Computed values

## PdSe (P6₃/mmc)
r2SCAN meta-GGA results
formation energy: -0.30 eV/atom

## MgFeCr₄O₈ (F-43m)
HSE06 hybrid DFT results
formation energy: -2.37 eV/atom

## KMnI₃ (P2₁/c)
HSE06 hybrid DFT results
formation energy: -1.21 eV/atom

## Tl3MnO6 (R-3)
HSE06 hybrid DFT results
formation energy: -0.86 eV/atom